Computed values

compound & system & theory & remark & quadrupole coupling C_Q of ⁷¹Ga [MHz] \\
\hline
amorphous oxide with a metal composition of In:Ga:Zn = 2:3:1 & Ga atom (bonded to 4 O; 3.42 Å from the defect) at an O vacancy (charge +2; the missing O was bonded to 1 In, 2 Ga and 1 Zn; nearest metals In at 2.0 Å, Ga at 2.0 Å, Zn at 2.2 Å, Ga at 2.4 Å and Ga at 3.4 Å) & LAK on r²SCAN geometries & such values missed their lab check; a learned potential made the glass; includes a lasting rearrangement of the glass & 28.8 \\